Calculated properties

With PBE+D3, we obtain for rhombohedral ordered In₀.₅Al₀.₅N in R3̄m a calculated max. energy gap near E_F of 1.776 eV and a calculated HOMO-LUMO gap of 1.776 eV. Experiment gives In0.5Al0.5N (alloy, wurtzite, P63mc) an optical gap of 2.56 eV (film, sputtered on sapphire, degenerate n-type 10^20-10^21 cm-3, Burstein-Moss shifted).